Calculated properties

[SevenNet-0 (machine-learned potential)] BaSr3Mg2Si4O14 in Cm: formation energy = -3.0 eV/atom